Simulation summary

When Ge2BiSbTe4Se (space group Cm) is calculated with DFT-PBEsol, the average distance from Te to its 4 nearest neighbors is 2.981 Å and the average distance from Se to its 4 nearest neighbors is 2.854 Å. When Cd2ZnTe3 (space group C2) is calculated with DFT-PBEsol, the average distance from Te to its 4 nearest neighbors is 2.750 Å.